Simulation summary

- amorphous InGaZnO4, Zn atom (neighbours O at 1.94, 1.99 and 2.12 Å; H at 1.54 Å; nearest metal Zn at 3.05 Å; 1.54 Å from the defect) at an O vacancy holding one H (charge -1; as H on metal; the missing O was bonded to 2 Ga and 2 Zn; nearest metals Zn at 2.0 Å, Ga at 2.0 Å, Zn at 2.0 Å, Ga at 2.4 Å and Zn at 3.3 Å): r²SCAN ΔSCF (remark: not checked against measurements; a learned potential made the glass; metals trap two of the electrons, and in HSE06 such forms are almost never as stable as charge +1; without the cell's charged background, about 0.2 eV higher per unit of positive charge) core-level Zn 2p binding-energy shift (relative to its element's mean in the defect-free film) 0.01 eV